DFT (r2SCAN) gives Ca5Ga2Al3Sn (P-6m2, hexagonal) an elastic modulus c11 of 89.5 GPa, an elastic modulus c12 of 27.6 GPa, an elastic modulus c13 of 25.1 GPa, an elastic modulus c33 of 93.0 GPa and an elastic modulus c44 of 28.0 GPa.